Simulation summary

| Formula | Space group | System | Method | Remark | Result |
|---|---|---|---|---|---|
| orthorhombic MoTiV2S8 | Pmm2, orthorhombic | - | PBEsol+DMFT | - | largest local d moment surviving at long times in the paramagnet 0.667 μB; largest unscreened (instantaneous) d-shell local moment 1.833 μB |
| rhombohedral ordered MgS0.5Te0.5 (11-20) surface | R3m, rhombohedral | thickness t = 6.4 Å | HISS+SOC | - | ionization energy 6.23 eV |
| triclinic HfBaSe3 | P-1, triclinic | - | PBEsol | - | average volume per atom 27.5 Å^3/atom |
| Al6Ge5 | R-3c | Mo substituting for Al, 1 in 24 | PBEsol | - | substitutional energy 1.64 eV |
| rhombohedral Al4NiRh2 | R-3m, rhombohedral | - | PBEsol | - | average volume per atom 14.1 Å^3/atom |
| monoclinic barium metatitanate | Pm, monoclinic | germanium replacing oxygen (Ge_O) (next to 1 Ti), substitution level 1/18 | SevenNet-l3i5 (machine-learned potential) | - | substitutional energy 8.14 eV |
| h-tungstia | P6/mmm, hexagonal | silver replacing tungsten (Ag_W), substitution level 1/6 | WC | doubtful: it includes the strain energy of another functional's geometry | substitutional energy 12.66 eV |
| monoclinic Al5In2As5Sb2 | Cm, monoclinic | neutral vacant antimony site (Va_Sb) (site 2 of 2), supercell size: 42 atoms, reference: pure elements | r2SCAN | - | energy of formation 3.48 eV |